formula	case	theory	remark	result
OH-covered a-SiO₂ with 4.1 OH nm⁻²	reaction O-H* + (O)2WF4* → (O)3WF3* + HF (later ligand exchange; following O-H* + WF6 → O-WF5* + HF and then O-H* + O-WF5* → (O)2WF4* + HF; the grafted W is bonded to two O of the surface), 1.45 nm² simulation cell	rev-vdW-DF2//r²SCAN+rVV10	not checked against measurements; includes a rearrangement after desorption; may be largely strain; one patch of a glass that a learned potential made	E_des (product) -0.90 eV
TiN(111), with a full layer of O in the places of the next N, and H on one O in three	reaction O-H* + Mo(NMe2)4 → O-Mo(NMe2)3* + HNMe2 (Mo(NMe2)4 = tetrakis(dimethylamido)molybdenum), 0.93 nm² cell	optB88-vdW//r²SCAN+rVV10	not checked against measurements	reaction energy from the separated reactants to the separated products -1.86 eV
bilayer-stepped 4H-SiC(0001̄), otherwise H-saturated	reaction SiH3* + H* → SiH2* + H2(g) (elimination from an adsorbed fragment; the group's H leaves with the other site's H, and its Si atom bonds to that site) at an atom of a step's edge and a top atom bonded to it (Si-SiH3 and C-H), 2.62 nm² simulation cell	ωB97M-V//r²SCAN+rVV10	not checked against measurements	activation energy barrier (E_a) 4.07 eV; E_a,rev (from adsorbed products) 1.96 eV
(001)-oriented polar orthorhombic Hf₀.₅Zr₀.₅O₂ (space group Pca2_1) between short-circuited (110)-oriented molybdenum electrodes	8 cation planes thick, ordered alloy, bcc Mo strained to fit the film, abrupt single-domain model, polarization counted from cubic fluorite, with Nb in place of all the outermost cations and 1/2 O added for each outermost cation at its top interface, polarized toward the top interface	r²SCAN+rVV10	not checked against measurements	fraction of the bulk out-of-plane polarization retained at the center of the film 102 %